Computed values

- [Ga(C<sub>3</sub>H<sub>4</sub>N<sub>2</sub>)<sub>3</sub>(H<sub>2</sub>O)<sub>3</sub>]3+ in water, octahedral, singlet, ligand bound by 3 ring N, protonated at ring N ×3; ligand, in any protonation state: imidazole: ωB97M-V/SMD//B3LYP-D4 with no outer waters intrinsic atomic orbital charge on Ga 1.25 e, mean intrinsic atomic orbital charge per imidazole ligand 0.35 e, mean intrinsic atomic orbital charge per water ligand 0.23 e, intrinsic atomic orbital charge on the most positive H 0.446 e